We ran r2SCAN on Ca$_{3}$Pt$_{2}$Au in P4/mmm, tetragonal and found that its nearest-neighbour Ca–Pt distance is 2.99 Å and its nearest-neighbour Ca–Au distance is 3.13 Å.

We ran r2SCAN on La$_{2}$RuRh$_{3}$As$_{4}$ in P$\bar{4}$m2, tetragonal and found that its nearest-neighbour Rh–As distance is 2.45 Å, its nearest-neighbour Ru–As distance is 2.53 Å and its nearest-neighbour La–As distance is 3.23 Å.

We ran r2SCAN on SrZnAl$_{2}$ in Cmcm, orthorhombic and found that its nearest-neighbour Zn–Al distance is 2.58 Å and its nearest-neighbour Sr–Zn distance is 3.34 Å.

When Rb4Mg3Br10 in I4/mmm is calculated with r²SCAN+rVV10, the nearest-neighbour Mg–Br distance is 2.61 Å and the nearest-neighbour Rb–Br distance is 3.38 Å.